First-principles data

formula; space group; system; functional; remark; result
cristobalite-like germanium diselenide; I-42d; Ba-on-Ge substitution, best-case growth conditions for incorporation, μ_Ba = -5.19 eV and μ_Ge = -0.9 eV with the elemental standard states as zero; r2SCAN+rVV10 with HSE06 band edges; "not converged with the cell's size; not checked against measurements"; "formation energy with Fermi level at valence band top (charge +2) 1.82 eV; formation energy with Fermi level at valence band top (charge +1) 2.34 eV; formation energy with Fermi level at valence band top (charge 0) 3.05 eV; formation energy with Fermi level at valence band top (charge -2) 5.62 eV"
wurtzite indium(III) nitride; -; Rh-on-In substitution, μ_Rh = -1.58 eV and μ_In = 0 eV, referenced to the elements; r2SCAN with HSE06 band edges; "an unsure finite-size correction; not checked against measurements"; "formation energy with Fermi level at valence band top (charge +2) 2.55 eV; formation energy with Fermi level in mid gap 3.23 eV"
bixbyite scandia; -; Se-on-O substitution, best-case growth conditions for incorporation, μ_Se = 0 eV and μ_O = -3.15 eV with the elemental standard states as zero; r2SCAN with HSE06 band edges; not checked against measurements; "formation energy with Fermi level at valence band top (charge +3) -2.07 eV; formation energy with Fermi level at valence band top (charge +2) -1.14 eV; formation energy with Fermi level at valence band top (charge 0) 3.09 eV; formation energy with Fermi level at valence band top (charge -2) 13.70 eV; formation energy with Fermi level in mid gap 3.09 eV"
rhombohedral antimony(III) telluride; -; Be-on-Sb substitution, best-case growth conditions for incorporation, μ_Be = -0.92 eV and μ_Sb = -0.33 eV with the elemental standard states as zero; r2SCAN+rVV10 with HSE06 band edges + a hydrogenic model with r2SCAN's band mass; "an unsure finite-size correction; not checked against measurements"; formation energy with Fermi level at valence band top (charge 0) 0.76 eV
InAl3As4; P-43m; O on As's site, an ordered alloy, in the growth that favours it most, with chemical potentials relative to the elements of -5.2 eV for O and -0.78 eV for As; r2SCAN with HSE06 band edges; not checked against measurements; "formation energy with Fermi level at valence band top (charge +1) 2.06 eV; formation energy with Fermi level at valence band top (charge 0) 3.26 eV; formation energy with Fermi level at valence band top (charge -1) 4.14 eV; formation energy with Fermi level in mid gap 3.07 eV"
zinc orthostannate (Zn2SnO4); P4_122; Mo interstitial, dopant-favourable growth limit, μ_Mo − μ_Mo(elemental) = -0.86 eV; r2SCAN with HSE06 band edges; "a lower state may be missing; an unsure finite-size correction; not checked against measurements"; "formation energy with Fermi level at valence band top (charge +6) -8.72 eV; formation energy with Fermi level at valence band top (charge +5) -7.74 eV"
wurtzite cadmium sulphide; P6_3mc; Pt-on-Cd substitution, best-case growth conditions for incorporation, μ_Pt = -0.74 eV and μ_Cd = -1.28 eV with the elemental standard states as zero; r2SCAN+rVV10 with HSE06 band edges; not checked against measurements; "formation energy with Fermi level at valence band top (charge +2) 1.62 eV; formation energy with Fermi level at valence band top (charge +1) 1.61 eV; formation energy with Fermi level at valence band top (charge 0) 2.49 eV; formation energy with Fermi level at valence band top (charge -1) 4.22 eV; formation energy with Fermi level at valence band top (charge -2) 6.47 eV; formation energy with Fermi level in mid gap 2.49 eV"
MgZn7Se8; F-43m; Bi-on-Se substitution, ordered alloy, 16e Wyckoff site, 4-fold Zn coordination, average bond length 2.47 Å, defect-favouring growth limit, μ_Bi = 0 eV and μ_Se = -1.7 eV referenced to the pure elements; r2SCAN with HSE06 band edges; "an unsure finite-size correction; not checked against measurements"; formation energy with Fermi level at valence band top (charge +3) 0.84 eV
Ga3AlP4; P-43m; Ag-on-Al substitution, ordered phase of the alloy, optimal growth conditions for incorporation, chemical potentials of 0 eV (Ag) and -1.42 eV (Al) relative to their elemental references; r2SCAN with HSE06 band edges; "not converged with the cell's size; not checked against measurements"; formation energy with Fermi level at valence band top (charge +1) 2.19 eV
2H-molybdenum diselenide; P6_3/mmc; Au interstitial, dopant-favourable growth limit, μ_Au − μ_Au(elemental) = 0 eV; r2SCAN+rVV10 with HSE06 band edges; "a lower state may be missing; not checked against measurements"; "formation energy with Fermi level at valence band top (charge +1) 1.87 eV; formation energy with Fermi level at valence band top (charge 0) 2.91 eV; formation energy with Fermi level in mid gap 2.56 eV"
Zn4SeS3; P-43m; B-on-Zn substitution, ordered phase of the alloy, optimal growth conditions for incorporation, chemical potentials of -0.24 eV (B) and -1.25 eV (Zn) relative to their elemental references; r2SCAN with HSE06 band edges; not checked against measurements; "formation energy with Fermi level at valence band top (charge +1) -0.17 eV; formation energy with Fermi level at valence band top (charge 0) 2.77 eV; formation energy with Fermi level at valence band top (charge -1) 5.60 eV; formation energy with Fermi level at valence band top (charge -2) 9.08 eV; formation energy with Fermi level in mid gap 1.35 eV"
Dy2O3; Ia-3; Be on Dy's site, on the 8a site with 6 O neighbours at a mean 2.28 Å, in the growth that favours it most, with chemical potentials relative to the elements of -4.85 eV for Be and -7.83 eV for Dy; r2SCAN with HSE06 band edges; "the guest's 4f shell is frozen; not checked against measurements"; "formation energy with Fermi level at valence band top (charge +3) 1.13 eV; formation energy with Fermi level at valence band top (charge +2) 1.86 eV; formation energy with Fermi level at valence band top (charge -1) 5.14 eV; formation energy with Fermi level in mid gap 2.41 eV"
GaAl7N8; Cm; Cr interstitial, ordered alloy, under the most favorable growth conditions for the defect, Δμ_Cr = -0.46 eV relative to the elemental phase; r2SCAN with HSE06 band edges; "a lower state may be missing; not checked against measurements"; "formation energy with Fermi level at valence band top (charge -1) 13.69 eV; formation energy with Fermi level at valence band top (charge -2) 18.53 eV"
YAl3N4; Cm; Ba-on-Al substitution, ordered alloy, 2a site coordinated by 4 N at an average distance of 1.96 Å, under the growth conditions most favorable for this defect, Δμ_Ba = -0.48 eV and Δμ_Al = -2.23 eV relative to the elemental phases; r2SCAN with HSE06 band edges; "the host itself is unstable; the chemical potentials are unsure; not converged with the cell's size; not checked against measurements"; "formation energy with Fermi level at valence band top (charge -1) 3.02 eV; formation energy with Fermi level in mid gap 1.17 eV"
zinc-blende ZnSe; -; Ca-on-Zn substitution, best-case growth conditions for incorporation, μ_Ca = -2.92 eV and μ_Zn = 0 eV with the elemental standard states as zero; r2SCAN with HSE06 band edges; not checked against measurements; "formation energy with Fermi level at valence band top (charge 0) 1.31 eV; formation energy with Fermi level in mid gap 1.31 eV"
BiSbTe3; P2/m; Ag-on-Sb substitution, ordered phase of the alloy, optimal growth conditions for incorporation, chemical potentials of -0.12 eV (Ag) and -0.33 eV (Sb) relative to their elemental references; r2SCAN+rVV10 with HSE06 band edges; "an unsure finite-size correction; not checked against measurements"; "formation energy with Fermi level at valence band top (charge -2) 0.67 eV; formation energy with Fermi level in mid gap 0.06 eV"
Al7BN8; Cm; interstitial Ar, an ordered alloy, in the growth that favours it most, with chemical potentials relative to the elements of 0 eV for Ar; r2SCAN with HSE06 band edges; "a lower state may be missing; the guest may have taken a host atom's site; an unsure finite-size correction; not checked against measurements"; formation energy with Fermi level at valence band top (charge +3) 1.95 eV
orthorhombic germanium monoselenide; -; Bi-on-Se substitution, best-case growth conditions for incorporation, μ_Bi = -0.42 eV and μ_Se = -0.45 eV with the elemental standard states as zero; r2SCAN+rVV10 with HSE06 band edges; "the defect may not keep this charge in a larger cell; not checked against measurements"; formation energy with Fermi level at valence band top (charge +2) 1.91 eV
MgZnO2; Pmc2_1; Au-on-Mg substitution, ordered alloy, chemical potentials referenced to the elemental phases; HSE06 hybrid DFT; "not converged with the cell's size; not checked against measurements"; formation energy with Fermi level at valence band top (charge +2) 5.72 eV
YAG (yttrium aluminum garnet); -; Pd-on-Y substitution, best-case growth conditions for incorporation, μ_Pd = -0.09 eV and μ_Y = -8.43 eV with the elemental standard states as zero; r2SCAN with HSE06 band edges; "an unsure finite-size correction; not checked against measurements"; "formation energy with Fermi level at valence band top (charge +3) 0.16 eV; formation energy with Fermi level at valence band top (charge -3) 14.98 eV"
HZO (HfZrO4); Cmmm; Pt-on-Zr substitution, best-case growth conditions for incorporation, μ_Pt = 0 eV and μ_Zr = -9.04 eV with the elemental standard states as zero; r2SCAN with HSE06 band edges; "the host itself is unstable; the chemical potentials are unsure; not checked against measurements"; "formation energy with Fermi level at valence band top (charge +2) -1.01 eV; formation energy with Fermi level at valence band top (charge +1) -0.42 eV; formation energy with Fermi level at valence band top (charge 0) 0.64 eV; formation energy with Fermi level at valence band top (charge -1) 3.94 eV; formation energy with Fermi level at valence band top (charge -2) 7.44 eV; formation energy with Fermi level at valence band top (charge -3) 11.91 eV"
magnesium aluminum oxide spinel; Fd-3m; Ru-on-Mg substitution, best-case growth conditions for incorporation, μ_Ru = 0 eV and μ_Mg = -4.45 eV with the elemental standard states as zero; r2SCAN with HSE06 band edges; "the defect may not keep this charge in a larger cell; an unsure finite-size correction; not checked against measurements"; formation energy with Fermi level at valence band top (charge -3) 23.22 eV
wurtzite BeO; P63mc; Ce on Be's site, with the pure elements as reservoirs; HSE06 hybrid DFT; "a hybrid suits this metal reservoir poorly; not checked against measurements"; "formation energy with Fermi level at valence band top (charge -2) 24.15 eV; formation energy with Fermi level at valence band top (charge -3) 32.98 eV"